Calculated properties

At the r2SCAN+D4 level, HfNI [Cmcm] (remark: without LO-TO splitting) shows a highest phonon wavenumber at q = 0 (without LO–TO splitting) of 670 cm⁻¹. At the r2SCAN+rVV10 level, Ac4Sb3Br [Pm-3m] shows an enthalpy of formation of -1.50 eV atom⁻¹. According to r²SCAN, SrRh2P2 [I4/mmm] has a flat-surface absorptance averaged over the solar spectrum of 50 %, a plasmonic quality factor −ε1/ε2 at 532 nm of 0.00, a reflectance at 532 nm of 36 %, a visible light transmittance of a film 10 nm thick of 41 %, a polarised reflectance contrast ΔR at 532 nm of 10 points and a middle principal plasma frequency normalised by the highest of 1. According to a learned potential, Mo7Mn [Im-3m] has an energy above this crystal of the lowest-lying other polymorph found in a search (ML potential only, both structures optimized) of -16 meV per atom.